Simulation summary

antipolar orthorhombic Pbca ZrO2 with a zinc cation fraction of 3.12% and a compensating oxygen-vacancy concentration of 1.56% of O sites, clamped to the polar phase's (111) plane at +2% biaxial strain, in its own lowest orientation, one quasi-random Zr31ZnO63 cell by LDA (remark: not checked against measurements) -> shortest cell edge in the pseudocubic setting 5.040 Å, median of the three pseudocubic lattice parameters 5.074 Å, maximum pseudocubic lattice parameter 5.255 Å
P42/nmc tetragonal Hf0.5Zr0.5O2, Sr on 6.25% of cation sites, compensating O vacancies on 3.12% of O sites, clamped to the polar phase's (001) plane at +2% biaxial strain, in its own lowest orientation, one quasi-random Hf15Zr15Sr2O62 cell by LDA (remark: not checked against measurements; the tetragonal cell is distorted, and is tetragonal only on average) -> shortest cell edge in the pseudocubic setting 4.997 Å, median of the three pseudocubic lattice parameters 5.102 Å, maximum pseudocubic lattice parameter 5.324 Å
cation–anion co-doped tetragonal ZrO2 (P42/nmc) with Al on 6.25% of cation sites and Cl on 3.12% of anion sites, stress-free, one quasi-random Zr30Al2O62Cl2 cell by HSE06 (remark: not checked against measurements; the tetragonal cell is distorted, and is tetragonal only on average) -> shortest cell edge in the pseudocubic setting 5.096 Å, median of the three pseudocubic lattice parameters 5.113 Å, maximum pseudocubic lattice parameter 5.274 Å
antipolar orthorhombic (Pbca) ZrO2 with Y on 12.5% of the cation sites, Ge on 6.25% of the cation sites and compensating vacancies on 3.12% of the O sites, stress-free, one quasi-random Zr26Y4Ge2O62 cell by LDA (remark: not checked against measurements) -> shortest cell edge in the pseudocubic setting 5.039 Å, median of the three pseudocubic lattice parameters 5.063 Å, maximum pseudocubic lattice parameter 5.197 Å
antipolar orthorhombic Pbca Hf0.25Zr0.75O2 with a magnesium cation fraction of 6.25% and a compensating oxygen-vacancy concentration of 3.12% of O sites, stress-free, one quasi-random Zr23Hf7Mg2O62 cell by r²SCAN (remark: not checked against measurements) -> shortest cell edge in the pseudocubic setting 5.040 Å, median of the three pseudocubic lattice parameters 5.113 Å, maximum pseudocubic lattice parameter 5.221 Å
tetragonal ZrO2 in P42/nmc with Y at 3.12% and Gd at 3.12% of the cation sites and O vacancies at 1.56% of the O sites for charge neutrality, stress-free, one quasi-random Zr30YGdO63 cell by LDA (remark: not checked against measurements) -> shortest cell edge in the pseudocubic setting 5.048 Å, median of the three pseudocubic lattice parameters 5.057 Å, maximum pseudocubic lattice parameter 5.098 Å
antipolar orthorhombic Pbca ZrO2 with an erbium cation fraction of 6.25% and a compensating oxygen-vacancy concentration of 1.56% of O sites, clamped to the polar phase's (111) plane at +2% biaxial strain, in its own lowest orientation, one quasi-random Zr30Er2O63 cell by PBEsol (remark: not checked against measurements) -> shortest cell edge in the pseudocubic setting 5.087 Å, median of the three pseudocubic lattice parameters 5.138 Å, maximum pseudocubic lattice parameter 5.292 Å
lutetium-doped HfO2, monoclinic P21/c polymorph, 6.25% cation-site substitution, 1.56% of O sites vacant as compensation, clamped to the polar phase's (001) plane at +2% biaxial strain, in its own lowest orientation, one quasi-random Hf30Lu2O63 cell by PBEsol (remark: not checked against measurements) -> shortest cell edge in the pseudocubic setting 5.129 Å, median of the three pseudocubic lattice parameters 5.131 Å, maximum pseudocubic lattice parameter 5.340 Å
P42/nmc tetragonal Hf0.5Zr0.5O2, Tm on 12.5% of cation sites, compensating O vacancies on 3.12% of O sites, stress-free, one quasi-random Hf14Zr14Tm4O62 cell by PBEsol (remark: not checked against measurements) -> shortest cell edge in the pseudocubic setting 5.095 Å, median of the three pseudocubic lattice parameters 5.098 Å, maximum pseudocubic lattice parameter 5.124 Å
antipolar Pbca phase of HfO2 with 12.5% Ce substitution on the cation sublattice, clamped to the polar phase's (111) plane at -2% biaxial strain, in its own lowest orientation, one quasi-random Hf28Ce4O64 cell by r2SCAN+rVV10 (remark: not checked against measurements) -> shortest cell edge in the pseudocubic setting 5.025 Å, median of the three pseudocubic lattice parameters 5.077 Å, maximum pseudocubic lattice parameter 5.220 Å
praseodymium-doped Hf0.5Zr0.5O2, monoclinic P21/c polymorph, 12.5% cation-site substitution, 3.12% of O sites vacant as compensation, stress-free, one quasi-random Hf14Zr14Pr4O62 cell by PBEsol (remark: not checked against measurements) -> shortest cell edge in the pseudocubic setting 5.181 Å, median of the three pseudocubic lattice parameters 5.239 Å, maximum pseudocubic lattice parameter 5.327 Å
yttrium and tungsten co-doped o-HfO2 (Pbcn), dopant contents 6.25% Y and 3.12% W of cation sites, stress-free, one quasi-random Hf29Y2WO64 cell by PBEsol (remark: not checked against measurements) -> shortest cell edge in the pseudocubic setting 4.923 Å, median of the three pseudocubic lattice parameters 5.211 Å, maximum pseudocubic lattice parameter 5.725 Å
antipolar Pbca-HfO2 with 3.12% of the host cations replaced by magnesium and 6.25% by niobium, stress-free, one quasi-random Hf29Nb2MgO64 cell by LDA (remark: not checked against measurements) -> shortest cell edge in the pseudocubic setting 4.936 Å, median of the three pseudocubic lattice parameters 4.992 Å, maximum pseudocubic lattice parameter 5.166 Å
HfO2:Sc,P (3.12 and 3.12 cat%, respectively) in the monoclinic P21/c phase, stress-free, one quasi-random Hf30ScPO64 cell by r²SCAN (remark: not checked against measurements) -> shortest cell edge in the pseudocubic setting 5.120 Å, median of the three pseudocubic lattice parameters 5.161 Å, maximum pseudocubic lattice parameter 5.338 Å
tetragonal HfO2:Ba,Ta (P42/nmc, 3.12% Ba and 6.25% Ta relative to all cations), stress-free, one quasi-random Hf29Ta2BaO64 cell by r2SCAN+rVV10 (remark: not checked against measurements; the tetragonal cell is distorted, and is tetragonal only on average) -> shortest cell edge in the pseudocubic setting 5.093 Å, median of the three pseudocubic lattice parameters 5.096 Å, maximum pseudocubic lattice parameter 5.161 Å
antipolar orthorhombic Pbca Hf0.5Zr0.5O2 with a zinc cation fraction of 3.12% and a compensating oxygen-vacancy concentration of 1.56% of O sites, clamped to the polar phase's (001) plane at -2% biaxial strain, in its own lowest orientation, one quasi-random Zr16Hf15ZnO63 cell by r²SCAN (remark: not checked against measurements) -> shortest cell edge in the pseudocubic setting 4.948 Å, median of the three pseudocubic lattice parameters 5.155 Å, maximum pseudocubic lattice parameter 5.254 Å
antipolar Hf0.5Zr0.5O2, orthorhombic, SG 61 (Pbca), clamped to the polar phase's (101) plane at +3% biaxial strain, in its own lowest orientation, one quasi-random Hf16Zr16O64 cell by LDA (remark: not checked against measurements) -> shortest cell edge in the pseudocubic setting 5.060 Å, median of the three pseudocubic lattice parameters 5.101 Å, maximum pseudocubic lattice parameter 5.147 Å
polar Pca2₁ phase of Hf0.5Zr0.5O2 with 3.12 cat.% Sr and compensating vacancies on 1.56% of O sites, clamped to the polar phase's (001) plane at 0% biaxial strain, in its own lowest orientation, one quasi-random Zr16Hf15SrO63 cell by LDA (remark: not checked against measurements) -> shortest cell edge in the pseudocubic setting 5.003 Å, median of the three pseudocubic lattice parameters 5.038 Å, maximum pseudocubic lattice parameter 5.207 Å
tetragonal Hf0.5Zr0.5O2:Ba,W (P42/nmc, 6.25% Ba and 6.25% W relative to all cations), stress-free, one quasi-random Hf14Zr14Ba2W2O64 cell by PBEsol (remark: not checked against measurements; the tetragonal cell is distorted, and is tetragonal only on average) -> shortest cell edge in the pseudocubic setting 5.126 Å, median of the three pseudocubic lattice parameters 5.149 Å, maximum pseudocubic lattice parameter 5.202 Å
polar Pca2₁ Hf0.5Zr0.5O2 with anion-site N at 3.12% and charge-compensating O vacancies at 1.56% of the O sites, clamped to the polar phase's (111) plane at -2% biaxial strain, in its own lowest orientation, one quasi-random Hf16Zr16O61N2 cell by LDA (remark: not checked against measurements) -> shortest cell edge in the pseudocubic setting 4.976 Å, median of the three pseudocubic lattice parameters 4.999 Å, maximum pseudocubic lattice parameter 5.155 Å
antipolar orthorhombic Pbca Hf0.75Zr0.25O2 with a lanthanum cation fraction of 12.5% and a compensating oxygen-vacancy concentration of 3.12% of O sites, stress-free, one quasi-random Hf21Zr7La4O62 cell by r²SCAN (remark: not checked against measurements) -> shortest cell edge in the pseudocubic setting 5.082 Å, median of the three pseudocubic lattice parameters 5.165 Å, maximum pseudocubic lattice parameter 5.299 Å
antipolar orthorhombic (Pbca) HfO2 with Ca on 3.12% of the cation sites and Nb on 6.25% of the cation sites, stress-free, one quasi-random Hf29Nb2CaO64 cell by r²SCAN (remark: not checked against measurements) -> shortest cell edge in the pseudocubic setting 5.005 Å, median of the three pseudocubic lattice parameters 5.066 Å, maximum pseudocubic lattice parameter 5.230 Å
antipolar Pbca phase of Hf0.5Zr0.5O2 with 12.5% Ce substitution on the cation sublattice, clamped to the polar phase's (001) plane at 0% biaxial strain, in its own lowest orientation, one quasi-random Hf14Zr14Ce4O64 cell by LDA (remark: not checked against measurements) -> shortest cell edge in the pseudocubic setting 5.035 Å, median of the three pseudocubic lattice parameters 5.050 Å, maximum pseudocubic lattice parameter 5.230 Å
antipolar orthorhombic Pbca ZrO2 with a lanthanum cation fraction of 6.25% and a compensating oxygen-vacancy concentration of 1.56% of O sites, clamped to the polar phase's (111) plane at +1% biaxial strain, in its own lowest orientation, one quasi-random Zr30La2O63 cell by LDA (remark: not checked against measurements) -> shortest cell edge in the pseudocubic setting 5.040 Å, median of the three pseudocubic lattice parameters 5.088 Å, maximum pseudocubic lattice parameter 5.254 Å
HfO2:Si,Sn (6.25 and 6.25 cat%, respectively) in the monoclinic P21/c phase, stress-free, one quasi-random Hf28Si2Sn2O64 cell by LDA (remark: not checked against measurements) -> shortest cell edge in the pseudocubic setting 5.026 Å, median of the three pseudocubic lattice parameters 5.066 Å, maximum pseudocubic lattice parameter 5.263 Å
cation–anion co-doped tetragonal ZrO2 (P42/nmc) with V on 6.25% of cation sites and N on 3.12% of anion sites, stress-free, one quasi-random Zr30V2O62N2 cell by PBEsol (remark: not checked against measurements) -> shortest cell edge in the pseudocubic setting 5.063 Å, median of the three pseudocubic lattice parameters 5.066 Å, maximum pseudocubic lattice parameter 5.192 Å